Calculated properties

⅔ OH + ⅓ F on diamond (111) at +2% strain | VASP (PBE) | grafting energy: 1.18 eV per site | ionisation potential: 6.09 eV | electron affinity: 2.08 eV
GaAs:Zn (N_Zn = 10^19.12 cm⁻³, T_growth = 1000 °C, anion share = 0.2) | Our DFT code (r2SCAN) | log10 of the holes per cm³: 19.12 | log10 of the solubility per cm³: 20.45 | supersaturation: -0.724 eV